Simulation summary

| formula | symmetry | system | theory | remark | result |
|---|---|---|---|---|---|
| GaN | - | copper substitutional on gallium ($\mathrm{Cu_{Ga}}$), charge -1, spin 1/2, about Cs symmetry, nucleus: Ga with 4 N at 1.92 to 1.97 Å, 3.14 Å from the atom with the most spin, mean of 2 alike | HSE06 | - | nuclear quadrupole coupling constant (NQCC) of gallium-69 -9.58 MHz; electric field gradient asymmetry parameter 0.83; Voronoi atomic spin population ρ 0.001 electrons; l = 0 projected spin population in the atom's PAW sphere -0.001 electrons; local p-channel spin population (PAW-sphere projection) -0.001 electrons; integrated d spin density inside the atomic PAW sphere 0.002 electrons |
| InGaZnO4 | P2/m | Sn on In's site next to a vacancy of In, Ga and Zn ordered in rows, charge -1, spin 1/2, on the In site with 6 O at a mean 2.19 Å and the In site with 6 O at a mean 2.19 Å, about C1 symmetry, nucleus: Ga with 5 O at 1.87 to 2.16 Å, 4.8 Å from the atom with the most spin | HSE06 | - | nuclear quadrupole coupling constant (NQCC) of gallium-69 8.41 MHz; electric field gradient asymmetry parameter 0.68; Voronoi atomic spin population ρ 0.000 electrons |
| beta-Ga$_{2}$O$_{3}$ | - | gallium vacancy defect ($\mathrm{v_{Ga}}$), charge +1, spin 1, on the Ga site with 4 O at a mean 1.84 Å, about C1 symmetry, nucleus: Ga with 5 O at 1.88 to 2.05 Å, part of the defect, 3.5 Å from the atom with the most spin | PBEsol on HSE06 geometries | a lower, rearranged state exists; the state is in doubt | nuclear quadrupole coupling constant (NQCC) of gallium-69 -25.0 MHz; Voronoi atomic spin population ρ -0.002 electrons |